At the r2SCAN level, Li2Zr3N4 (P6_3mc, no. 186) (spin-paired calculation) shows a density ρ of 5.72 g cm⁻³, an E_coh per atom of 5.88 eV atom⁻¹ and a total DOS at the Fermi energy of 0.167 per eV per atom.
At the r2SCAN level, Mn3Al6C2 (C2) shows a density ρ of 3.93 g cm⁻³, an E_coh per atom of 4.36 eV atom⁻¹ and a total DOS at the Fermi energy of 0.28 per eV per atom.
According to r2SCAN+rVV10, monoclinic MnSb2S4 has a density ρ of 4.31 g cm⁻³, a formation energy with respect to competing phases of 2 meV/atom and an E_coh per atom of 3.59 eV atom⁻¹. As measured, MnSb2S4 (Pnma) has a density of 4.512 g/cm³ (single crystal, 295 K, X-ray density, single-crystal X-ray diffraction).
At the r2SCAN level, Sc3In5O12 (R-3, no. 148) shows a density ρ of 5.90 g cm⁻³, a formation energy with respect to competing phases of 22 meV/atom and an E_coh per atom of 5.49 eV atom⁻¹.
According to r2SCAN+rVV10, CsMnBi (P4/nmm, no. 129) has a density ρ of 6.25 g cm⁻³, a formation energy with respect to competing phases of -35 meV/atom and an E_coh per atom of 2.66 eV atom⁻¹.
According to optB86b-vdW, PdPb3Bi2 (P4/nmm, no. 129) has a density ρ of 11.47 g cm⁻³, a formation energy with respect to competing phases of 20 meV/atom and a total DOS at the Fermi energy of 0.48 per eV per atom.
At the PBEsol level, Ag3Cd3In (Ama2, no. 40) shows a density ρ of 9.74 g cm⁻³ and a total DOS at the Fermi energy of 0.27 per eV per atom.
According to r2SCAN, ScTaO4 (P21/c) has a density ρ of 6.76 g cm⁻³, a formation energy with respect to competing phases of 27 meV/atom and an E_coh per atom of 7.35 eV atom⁻¹.
According to r2SCAN, La2AuSi3 (P-6m2, no. 187) has a density ρ of 6.83 g cm⁻³, a formation energy with respect to competing phases of 72 meV/atom, an E_coh per atom of 5.05 eV atom⁻¹ and a total DOS at the Fermi energy of 0.51 per eV per atom.
According to r2SCAN, TlBi (P21/m) has a density ρ of 10.69 g cm⁻³, a formation energy with respect to competing phases of 35 meV/atom, an E_coh per atom of 2.17 eV atom⁻¹ and a total DOS at the Fermi energy of 0.46 per eV per atom.
According to r2SCAN, NaPd3Ge2 (P6/mmm, no. 191) has a density ρ of 7.57 g cm⁻³, a formation energy with respect to competing phases of 53 meV/atom, an E_coh per atom of 3.97 eV atom⁻¹ and a total DOS at the Fermi energy of 0.54 per eV per atom.
At the r2SCAN+rVV10 level, Nb3Ga2 (P4/mbm) shows a density ρ of 8.35 g cm⁻³, a formation energy with respect to competing phases of -35 meV/atom, an E_coh per atom of 5.71 eV atom⁻¹ and a total DOS at the Fermi energy of 0.36 per eV per atom.